Computed values

Task: estimate the DFT-r2SCAN result for a F atom occupying an O lattice site (site 8 of 9) in Y2La4O9 [P1] (1 in 18).
Answer: net μ_spin per cell 1 μ_B and largest local magnetic moment (spin contribution) 0.073 μ_B

Q: What does DFT-r2SCAN give for a neutral Zn vacancy (site 6 of 7) in Zn7S2Te5 [R3m] (42-atom cell) (remark: doubtful)?
A: The net μ_spin per cell is 0.489 μ_B and the largest local magnetic moment (spin contribution) is 0.084 μ_B.

Q: What does DFT-PBEsol give for a Te atom occupying a Cl lattice site (6-fold site) in InCs2Cl5 [P4/mmm] (1 in 20)?
A: The net μ_spin per cell is 1 μ_B and the largest local magnetic moment (spin contribution) is 0.481 μ_B.

Task: estimate the MVS result for a Cr atom occupying a Ru lattice site in FeSi-type RuSi [P2_13] (1 in 16) (remark: doubtful: the moment doesn't fit the electron count, so bands are partly filled on this k-mesh).
Answer: net μ_spin per cell 3.407 μ_B and largest local magnetic moment (spin contribution) 2.919 μ_B

Task: estimate the DFT-PBEsol result for Sr substituting for Eu in KEuPdO3 [C2/m] (1 in 6).
Answer: net μ_spin per cell 29 μ_B and largest local magnetic moment (spin contribution) 6.121 μ_B

Q: What does DFT-PBEsol give for a neutral Sb vacancy (site 1 of 3) in ordered Ga0.25Al0.75As0.625Sb0.375 [Cm] (48-atom cell) (remark: doubtful: it relaxed to a cell whose proportions differ from the given one's by over 8%)?
A: The net μ_spin per cell is 0.965 μ_B and the largest local magnetic moment (spin contribution) is 0.043 μ_B.

Q: What does DFT-r2SCAN give for Cu substituting for Cd (site 5 of 7) in Cd7Se6Te [R3m] (1 in 21) (remark: doubtful)?
A: The net μ_spin per cell is 0.497 μ_B and the largest local magnetic moment (spin contribution) is 0.121 μ_B.

Q: What does OFR2 give for Nb substituting for Si (site 2 of 5) in 15R-SiC [R3m] (1 in 20)?
A: The net μ_spin per cell is 0.907 μ_B and the largest local magnetic moment (spin contribution) is 0.547 μ_B.

Q: What does DFT-r2SCAN give for an Ag atom occupying a Pb lattice site (site 2 of 3) in TiPb3O5 [P2_1] (16.7% Ag)?
A: The net μ_spin per cell is 1 μ_B and the largest local magnetic moment (spin contribution) is 0.433 μ_B.

Task: estimate the DFT-PBEsol result for a Zr atom occupying a Gd lattice site in NiGdSb [F-43m] (1 in 8) (remark: doubtful: the k-mesh, or the interpolation on it, may be too coarse).
Answer: net μ_spin per cell 48.89 μ_B

Q: What does DFT-r2SCAN give for a Se atom occupying a Cl lattice site in Sr2HFCl2 [P-4m2] (1 in 16)?
A: The net μ_spin per cell is 1 μ_B.

Task: estimate the DFT-r2SCAN result for a Cr atom occupying an Al lattice site in AlTi4N3 [P6_3/mmc] (12.5% Cr) (remark: doubtful: the moment doesn't fit the electron count, so bands are partly filled on this k-mesh).
Answer: net μ_spin per cell 3.715 μ_B and largest local magnetic moment (spin contribution) 3.558 μ_B

Q: What does DFT-PBEsol give for a neutral Te vacancy (next to 1 Pt and 2 V) in a sheet of V2PtTe6 (27-atom cell) (remark: doubtful)?
A: The net μ_spin per cell is 2.632 μ_B.

Task: estimate the HSE12 result for a neutral O vacancy (next to 4 Cu) in ZnCu5O8 [F-43m] (28-atom cell) (remark: doubtful).
Answer: net μ_spin per cell 10 μ_B and largest local magnetic moment (spin contribution) 1.036 μ_B

Q: What does PBE0 give for a neutral K vacancy in SnCdKCs [Amm2] (32-atom cell)?
A: The net μ_spin per cell is 1 μ_B and the largest local magnetic moment (spin contribution) is 0.130 μ_B.

Q: What does DD-RSH-CAM give for a neutral Sr vacancy (5-fold site) in In2Sr3As4 [C2/m] (27-atom cell) (remark: doubtful)?
A: The net μ_spin per cell is 0.250 μ_B and the largest local magnetic moment (spin contribution) is 0.114 μ_B.

Task: estimate the LDA+U result for Te substituting for Nb in tetragonal YNbO4 [I41/a] (1 in 10).
Answer: net μ_spin per cell 0.999 μ_B and largest local magnetic moment (spin contribution) 0.162 μ_B

Task: estimate the HLE17 result for a Cd atom occupying an Al lattice site in Al2MgO4 [Cmcm] (1 in 20).
Answer: net μ_spin per cell 1.005 μ_B and largest local magnetic moment (spin contribution) 0.347 μ_B

Task: estimate the DFT-r2SCAN result for a Mn atom occupying a Bi lattice site in trirutile Bi2MgO6 (1 in 8).
Answer: net μ_spin per cell 2.002 μ_B and largest local magnetic moment (spin contribution) 2.539 μ_B

Q: What does vdW-DF2 give for Co substituting for Ni in InNiO3 [R3c] (1 in 8) (remark: doubtful)?
A: The net μ_spin per cell is 7 μ_B.

Q: What does DFT-PBEsol give for a Ge atom occupying an O lattice site in VGdO4 [I4_1/amd] (1 in 24)?
A: The net μ_spin per cell is 44 μ_B and the largest local magnetic moment (spin contribution) is 6.883 μ_B.

Task: estimate the DFT-r2SCAN result for a neutral Gd vacancy (site 1 of 4) in Gd4Ba3O9 [R3] (32-atom cell).
Answer: net μ_spin per cell 46 μ_B and largest local magnetic moment (spin contribution) 6.905 μ_B

Q: What does DFT-PBEsol give for a S atom occupying an I lattice site (site 2 of 2) in ordered NaBr0.2I0.8 [I4/mmm] (1 in 12)?
A: The net μ_spin per cell is 1 μ_B and the largest local magnetic moment (spin contribution) is 0.642 μ_B.

Task: estimate the mBEEF result for neutral antisite I on the Na sublattice in GaIn2NaI4 [P2/m] (32-atom cell) (remark: doubtful: the moment doesn't fit the electron count, so bands are partly filled on this k-mesh).
Answer: net μ_spin per cell 0.666 μ_B and largest local magnetic moment (spin contribution) 0.138 μ_B

Task: estimate the DFT-r2SCAN result for a Re atom occupying a Zn lattice site in ZnGaInO4 [R3m] (1 in 4) (remark: doubtful).
Answer: net μ_spin per cell 0.110 μ_B and largest local magnetic moment (spin contribution) 0.025 μ_B

Q: What does DFT-r2SCAN give for a Sb atom occupying a Se lattice site in ordered PbSe0.5Te0.5 [R3m] (1 in 7) (remark: doubtful)?
A: The net μ_spin per cell is 0.499 μ_B and the largest local magnetic moment (spin contribution) is 0.077 μ_B.

Task: estimate the DFT-PBEsol result for a neutral Br vacancy in K4H2ClBr [P2/m] (32-atom cell).
Answer: net μ_spin per cell 1 μ_B and largest local magnetic moment (spin contribution) 0.020 μ_B

Q: What does PBEsol+D3(BJ) give for a neutral As vacancy in Ca2AsH [Cmcm] (32-atom cell) (remark: doubtful: the moment doesn't fit the electron count, so bands are partly filled on this k-mesh)?
A: The net μ_spin per cell is 0.886 μ_B and the largest local magnetic moment (spin contribution) is 0.022 μ_B.

Q: What does DFT-PBEsol give for a neutral Cs vacancy (next to 3 F and 3 H) in Cs3H2F [P-3m1] (24-atom cell) (remark: doubtful: the moment doesn't fit the electron count, so bands are partly filled on this k-mesh)?
A: The net μ_spin per cell is 0.891 μ_B and the largest local magnetic moment (spin contribution) is 0.159 μ_B.

Q: What does DFT-r2SCAN give for a neutral N vacancy (site 3 of 4) in ZnAl4GeN6 [Cm] (36-atom cell)?
A: The net μ_spin per cell is 1 μ_B and the largest local magnetic moment (spin contribution) is 0.099 μ_B.

Task: estimate the TPSS result for a Mn atom occupying a Li lattice site (12-fold site) in PtLi8O6 [R-3] (6.25% Mn).
Answer: net μ_spin per cell 4 μ_B and largest local magnetic moment (spin contribution) 3.458 μ_B

Q: What does optB88-vdW give for an Au atom occupying a Zn lattice site (site 2 of 3) in Zn3Cd3Se5Te [P3m1] (1 in 12) (remark: doubtful)?
A: The net μ_spin per cell is 0.246 μ_B and the largest local magnetic moment (spin contribution) is 0.058 μ_B.